monoclinic Al4Ge3O12 [C2/c] by DFT (r2SCAN) -> crystallographic density Dx 4.55 g/cm^3, energy above the lowest-energy combination of other phases 40 meV per atom, energy of cohesion 5.74 eV per atom
triclinic AlF3 [P1] by DFT (r2SCAN) -> crystallographic density Dx 3.12 g/cm^3, energy above the lowest-energy combination of other phases 43 meV per atom, energy of cohesion 5.38 eV per atom [expt.: AlF3 (R-3c): density = 3.2 g/cm³, cohesive energy = 5.35 eV per atom (heats of formation)]
trigonal Sr3Nb6Cl2F18 [P-3m1] by DFT (r2SCAN) -> crystallographic density Dx 4.31 g/cm^3, energy of cohesion 5.35 eV per atom
hexagonal Zr2Ni3Si [P6_3/mmc] by DFT (r2SCAN) -> crystallographic density Dx 7.65 g/cm^3, energy above the lowest-energy combination of other phases 52 meV per atom, energy of cohesion 5.64 eV per atom, N(EF) 0.77 per eV per atom
orthorhombic Na2Yb9Sn3O4 [Cmmm] by r2SCAN+rVV10 -> crystallographic density Dx 9.06 g/cm^3, energy above the lowest-energy combination of other phases 58 meV per atom, energy of cohesion 4.25 eV per atom, N(EF) 0.93 per eV per atom
BaCu2TiS4 [P3121] by r2SCAN+rVV10 -> crystallographic density Dx 4.23 g/cm^3, energy of cohesion 4.79 eV per atom
tetragonal Ga2S3 [I4_1/amd] by DFT (r2SCAN) -> crystallographic density Dx 4.01 g/cm^3, energy above the lowest-energy combination of other phases 107 meV per atom, energy of cohesion 3.59 eV per atom [expt.: Ga2S3 (Cc): density = 3.7 g/cm³, cohesive energy = 3.92 eV per atom (heats of formation)]
monoclinic Ni2PdTe2 [P2_1/m] by DFT (r2SCAN) -> crystallographic density Dx 8.40 g/cm^3, energy above the lowest-energy combination of other phases 33 meV per atom, energy of cohesion 3.80 eV per atom, N(EF) 0.71 per eV per atom
monoclinic Hg2CdZnS4 [P2] by DFT (r2SCAN) -> crystallographic density Dx 6.09 g/cm^3, energy above the lowest-energy combination of other phases 29 meV per atom
Sc6(CN2)3N4 [C2/m] by DFT (r2SCAN) -> crystallographic density Dx 3.29 g/cm^3, energy above the lowest-energy combination of other phases 74 meV per atom, energy of cohesion 6.34 eV per atom
TiFe40Zn7 [P-42m] by DFT (r2SCAN) -> crystallographic density Dx 7.87 g/cm^3, energy above the lowest-energy combination of other phases 30 meV per atom, energy of cohesion 4.19 eV per atom, N(EF) 0.48 per eV per atom
orthorhombic Be2Al3As3Te2 [Imm2] by DFT (r2SCAN) -> crystallographic density Dx 4.22 g/cm^3, energy above the lowest-energy combination of other phases 15 meV per atom, energy of cohesion 3.70 eV per atom
CsCl-type LiPb by DFT (r2SCAN) -> crystallographic density Dx 8.01 g/cm^3, energy above the lowest-energy combination of other phases -27 meV per atom, energy of cohesion 2.52 eV per atom, N(EF) 0.32 per eV per atom
AlSbO4 [Pnc2] by r2SCAN+rVV10 -> crystallographic density Dx 5.88 g/cm^3, energy of cohesion 5.34 eV per atom
monoclinic LiMgMnIn13GaAs16 [C2] by r2SCAN+rVV10 -> crystallographic density Dx 5.37 g/cm^3, energy above the lowest-energy combination of other phases 42 meV per atom, energy of cohesion 3.20 eV per atom, N(EF) 0.11 per eV per atom
tetragonal Cu2WTe4 [I-42m] by DFT (r2SCAN) -> crystallographic density Dx 6.65 g/cm^3, energy above the lowest-energy combination of other phases 12 meV per atom, energy of cohesion 3.64 eV per atom
hexagonal AuHg2 [P6_3/mmc] by r2SCAN+rVV10 -> crystallographic density Dx 15.78 g/cm^3, energy above the lowest-energy combination of other phases 98 meV per atom, energy of cohesion 1.68 eV per atom, N(EF) 0.29 per eV per atom
triclinic Cs2C14Te3 [P-1] by r2SCAN+rVV10 -> crystallographic density Dx 3.48 g/cm^3, energy above the lowest-energy combination of other phases 54 meV per atom, energy of cohesion 6.35 eV per atom, N(EF) 0.13 per eV per atom
trigonal Hf2Ru5Ga2 [P-3m1] by DFT (r2SCAN) -> crystallographic density Dx 12.27 g/cm^3, energy above the lowest-energy combination of other phases 76 meV per atom, energy of cohesion 6.05 eV per atom, N(EF) 0.45 per eV per atom
tetragonal Mn5CuSb3 [P4/nmm] by DFT (r2SCAN) -> crystallographic density Dx 7.00 g/cm^3, energy above the lowest-energy combination of other phases 64 meV per atom, energy of cohesion 3.21 eV per atom, N(EF) 0.50 per eV per atom
orthorhombic K2TiCl4 [Pbam] by r2SCAN+U -> crystallographic density Dx 2.30 g/cm^3, energy above the lowest-energy combination of other phases 7 meV per atom
orthorhombic Cu2NiGe [Pmmn] by DFT (LDA) -> crystallographic density Dx 9.47 g/cm^3, energy above the lowest-energy combination of other phases 62 meV per atom, N(EF) 0.37 per eV per atom
orthorhombic Ba15Cu8PdW8O48 [Pmm2] by r2SCAN+U -> crystallographic density Dx 7.48 g/cm^3, energy above the lowest-energy combination of other phases 38 meV per atom
L10 MnIr [P4/mmm] by DFT (r2SCAN) -> crystallographic density Dx 15.14 g/cm^3, energy above the lowest-energy combination of other phases -132 meV per atom, energy of cohesion 5.65 eV per atom, N(EF) 0.47 per eV per atom
rhombohedral CsYSc4Zr2N8 [R-3m] by DFT (r2SCAN) -> crystallographic density Dx 5.41 g/cm^3, energy above the lowest-energy combination of other phases 51 meV per atom, energy of cohesion 6.25 eV per atom
rhombohedral Ba2PdSi [R3m] by r2SCAN+rVV10 -> crystallographic density Dx 4.56 g/cm^3, energy above the lowest-energy combination of other phases 40 meV per atom, energy of cohesion 4.01 eV per atom, N(EF) 0.42 per eV per atom
TaGaSi [Cmcm] by hybrid DFT (HSE06) -> crystallographic density Dx 10.12 g/cm^3
rhombohedral PbIn6Hf(BO3)8 [R-3] by DFT (r2SCAN) -> crystallographic density Dx 5.87 g/cm^3, energy above the lowest-energy combination of other phases 36 meV per atom, energy of cohesion 5.89 eV per atom
tetragonal YZr8N9 [I4/mmm] by DFT (r2SCAN) -> crystallographic density Dx 7.09 g/cm^3, energy above the lowest-energy combination of other phases 27 meV per atom, energy of cohesion 7.08 eV per atom, N(EF) 0.32 per eV per atom
orthorhombic TaTe2 [Cmc2_1] by optB86b-vdW -> crystallographic density Dx 9.09 g/cm^3, energy above the lowest-energy combination of other phases 6 meV per atom, N(EF) 0.35 per eV per atom [expt.: TaTe2 (monoclinic, C2/m): density = 9.4 g/cm³ (298 K)]
rhombohedral CaY6Nb6O18 [R-3] by DFT (r2SCAN) -> crystallographic density Dx 5.37 g/cm^3, energy above the lowest-energy combination of other phases 99 meV per atom, energy of cohesion 6.92 eV per atom
tetragonal Nb4Ge4Sb3Te [P4mm] by DFT (r2SCAN) -> crystallographic density Dx 8.26 g/cm^3, energy above the lowest-energy combination of other phases 47 meV per atom, energy of cohesion 4.61 eV per atom, N(EF) 0.27 per eV per atom